Calculated properties

With LDA, we obtain for a 2D slab of IrO<sub>2</sub> (ε<sub>biax</sub> = +2% in plane) an electron work function of 6.57 eV.
Calculations on a freestanding sheet of ordered Sn$_{0.5}$Ge$_{0.5}$Sc$_2$Te$_4$ with PBE (remark: doubtful) yield an electron work function of 5.12 eV.
Calculations on a 2D slab of VS<sub>2</sub> (uniaxial ΔL/L<sub>0</sub> = -1.5% along the in-plane direction orthogonal to a shortest lattice vector) with PBEsol yield an electron work function of 5.97 eV.
With PBEsol, we obtain for a sheet of In2GaSe4 (-1.5% biaxial strain in its plane) (remark: doubtful) an electron work function of 4.13 eV.
Calculations on a 2D slab of TiSnS<sub>4</sub> with PBE (remark: doubtful) yield an electron work function of 6.26 eV.
Calculations on a 2D slab of ZrSnSe<sub>4</sub> (ε<sub>biax</sub> = +0.8% in plane) with r2SCAN yield an electron work function of 6.10 eV.
Calculations on a 2D slab of Sn<sub>4</sub>S<sub>5</sub>Te<sub>2</sub>Se (ε<sub>biax</sub> = -0.5% in plane) with LDA (remark: doubtful) yield an electron work function of 5.10 eV.
With PBE, we obtain for a 2D slab of TaWTe<sub>4</sub> an electron work function of 4.90 eV.
With r2SCAN, we obtain for a 2D slab of TaS<sub>2</sub> (ε<sub>biax</sub> = -1.6% in plane) an electron work function of 6.03 eV.
With PBE, we obtain for a 2D slab of SbVN<sub>2</sub>Cl<sub>2</sub> (ε<sub>biax</sub> = +1.6% in plane) an electron work function of 5.75 eV.
With PBEsol, we obtain for a sheet of HfTe2 (on the lattice of VTe2) an electron work function of 4.37 eV.
With PW91, we obtain for a 2D slab of Hf<sub>3</sub>VSe<sub>8</sub> (remark: doubtful) an electron work function of 5.30 eV.
Calculations on a sheet of MoTiSe3Te with PBE (remark: doubtful) yield an electron work function of 4.51 eV.
With PBEsol, we obtain for a 2D slab of VHfS<sub>2</sub>Se<sub>2</sub> (uniaxially strained by -1% along a shortest lattice vector) (remark: doubtful) an electron work function of 5.39 eV.
With LDA, we obtain for a 2D slab of Ti<sub>2</sub>STe<sub>2</sub>Se an electron work function of 5.25 eV.
Calculations on a 2D slab of TiMo<sub>2</sub>S<sub>6</sub> with PBEsol yield an electron work function of 5.73 eV.
With optB88-vdW, we obtain for a sheet of MoReSe4 (+0.75% uniaxial strain along a shortest lattice vector) an electron work function of 4.56 eV.
With PBEsol, we obtain for a 2D slab of Ta<sub>2</sub>NiSe<sub>5</sub> an electron work function of 4.95 eV.
With WC, we obtain for a 2D slab of NbSe<sub>2</sub> (uniaxially strained by +1% along a shortest lattice vector) an electron work function of 5.64 eV.
With PBE, we obtain for a sheet of WTe2 (on the lattice of SnTe2) (remark: doubtful) an electron work function of 4.85 eV.
Calculations on a 2D slab of PdTaNbS<sub>6</sub> with rVV10 yield an electron work function of 5.59 eV.
Calculations on a sheet of TaSe2 with PBE yield an electron work function of 5.36 eV.
With PBEsol, we obtain for a 2D slab of TaMoS<sub>4</sub> (ε<sub>biax</sub> = +0.8% in plane) an electron work function of 6.02 eV.
Calculations on a 2D slab of CoCrS<sub>2</sub>I<sub>2</sub> with PBEsol (remark: doubtful) yield an electron work function of 5.10 eV.
Calculations on an atomically thin sheet of ReMo$_2$S$_6$ with rSCAN yield an electron work function of 4.47 eV.
With LDA, we obtain for a sheet of TiTe2 (remark: doubtful) an electron work function of 5.02 eV.
Calculations on a sheet of CuPbO2 with LDA (remark: doubtful) yield an electron work function of 5.62 eV.
Calculations on a 2D slab of CrNbSe<sub>4</sub> with HSE06 (remark: doubtful: this k-mesh is coarse for a metal) yield an electron work function of 5.32 eV.
Calculations on a 2D slab of H<sub>2</sub>FeO<sub>2</sub> (ε<sub>biax</sub> = -0.5% in plane) with LDA yield an electron work function of 1.43 eV.
Calculations on a sheet of CdGeSe3 with PBEsol (remark: doubtful) yield an electron work function of 6.08 eV.
With PBEsol, we obtain for a 2D slab of C (uniaxial ΔL/L<sub>0</sub> = -2% along the in-plane direction orthogonal to a shortest lattice vector) (remark: doubtful) an electron work function of 4.23 eV.
Calculations on a 2D slab of LaBr<sub>2</sub> (ε<sub>biax</sub> = +1% in plane) with PBEsol yield an electron work function of 4.02 eV.